Cr4K2O13 (space group C2), gap: HSE06, wavelength: 589, thickness: 500 / r2SCAN with independent particles and HSE06's gap / ion-clamped dielectric constant within the independent-particle approximation (IPA): 3.64
Li4Ca3V2N6 (space group C2/m), gap: HSE06, wavelength: 589, thickness: 500 / r2SCAN+rVV10 with independent particles and HSE06's gap / ion-clamped dielectric constant within the independent-particle approximation (IPA): 7.02